Within harmonic transition-state theory on optB88-vdW//rev-vdW-DF2, CCHCHCHCCC* dissociation into CCHCHCHC* and C2* on the Al/Co-terminated CoAl(110) surface (remark: the same calculation in rev-vdW-DF2 missed its lab check on barriers) is found to have a log10 of the forward rate constant in s⁻¹ at 200 °C of 9.6, a log10 of the forward rate constant in s⁻¹ at 300 °C of 10.2 and a log10 of the forward rate constant in s⁻¹ at 400 °C of 10.6.
a pair of neutral Cd and Hg atoms in vacuum (lowest electronic state located, positive if the negative end points away from Hg) was studied in scalar-relativistic r2SCAN, where its permanent dipole moment (PDM) at R = 1.5 Å equals -0.11 D, its permanent dipole moment (PDM) at R = 1.6 Å equals 0.45 D, its permanent dipole moment (PDM) at R = 1.8 Å equals 0.50 D, its permanent dipole moment (PDM) at R = 2 Å equals 0.46 D, its permanent dipole moment (PDM) at R = 2.2 Å equals 0.39 D and its permanent dipole moment (PDM) at R = 2.4 Å equals 0.32 D.
Within transition-state theory on r2SCAN+rVV10, the reaction Si2H6(g) → Si2H5* + H* (dissociative adsorption) at the two atoms of the upper terrace's last dimer (bare Si and bare Si) on clean Si(001)-2×1 with rebonded SB steps (4.73 nm² cell) (remark: this method missed its lab check on barriers; the steps were kept buckled, though a level form with spins is lower in some methods) is found to have a decadic logarithm of the rate per available site in 1/s, from the gas phase over the barrier, at 1 Torr and 400 °C of 3.2, a decadic logarithm of the rate per available site in 1/s, from the gas phase over the barrier, at 1 Torr and 600 °C of 2.8, a decadic logarithm of the rate per available site in 1/s, from the gas phase over the barrier, at 1 Torr and 800 °C of 2.7, a decadic logarithm of the rate per available site in 1/s, from the gas phase over the barrier, at 1 Torr and 1000 °C of 2.6, a log10(k/s⁻¹) from the adsorbed state at 400 °C of 9.2 and a log10(k/s⁻¹) from the adsorbed state at 600 °C of 9.8.
Gd-doped wurtzite Al0.83Sc0.17N with Gd on 4.17% of cation sites (unstressed single-domain crystal, disorder represented by a single Al38Sc8Gd2N48 quasirandom cell) was studied in DFT (LDA) (remark: the same calculation in r2SCAN+rVV10 missed its lab check), where its 33 component of the piezoelectric strain tensor d equals 13.4 pm/V, its 31 component of the piezoelectric strain tensor d equals -5.3 pm/V, its 15 component of the piezoelectric strain tensor d equals -3.6 pm/V and its clamped-film piezoelectric coefficient d33,f along c equals 8.10 pm/V.
An In atom (bonded to 4 O and 1 H; to 5 O without the defect; 1.98 Å from the defect) at interstitial H (charge -1; as H on metal; nearest metals In at 1.8 Å, In at 2.0 Å, Ga at 2.8 Å, In at 3.0 Å and In at 3.6 Å) in amorphous indium gallium oxide with an atomic In:Ga ratio of 1:2 was studied in DFT (r2SCAN) (remark: such values missed their lab check, which had only other elements; a learned potential made the glass; usually not the lowest form at this charge; includes a lasting rearrangement of the glass), where its C_Q (e²qQ/h) of ¹¹⁵In equals -178 MHz and its EFG asymmetry parameter η equals 0.69.
Within RPBE, one adsorbed Al atom at a B-type step (triangular microfacet) of Al(111) with an alternating Al–Sb step edge (remark: the same calculation in r2SCAN+rVV10 missed its lab check on barriers; the added element's arrangement is assumed) is found to have an upper-terrace diffusion barrier (hopping) of 0.072 eV.
Within HSE06 on r2SCAN geometries, an O atom (bonded to 4 In; 2.83 Å from the defect) at an O vacancy holding one H (charge +1; as H on metal; the missing O was bonded to 1 In and 2 Ga; nearest metals Ga at 1.8 Å, In at 2.0 Å, Ga at 2.7 Å, Ga at 3.0 Å and In at 3.2 Å) in amorphous indium gallium oxide with an atomic In:Ga ratio of 1:1 (remark: such values missed their lab check; a learned potential made the glass) is found to have a ¹⁷O C_Q of 1.83 MHz.
Within LAK on r2SCAN geometries, a Zn atom (bonded to 4 O; 2.87 Å from the defect) at an O vacancy holding one H (charge +1; as H on metal; the missing O was bonded to 2 Ga and 1 Zn; nearest metals Ga at 1.7 Å, Zn at 2.9 Å, Ga at 3.0 Å, Zn at 3.4 Å and Zn at 3.4 Å) in amorphous gallium zinc oxide with an atomic Ga:Zn ratio of 1:2 (remark: such values missed their lab check; a learned potential made the glass; the sign means little, as η is near 1) is found to have a C_Q(⁶⁷Zn) of 9.8 MHz.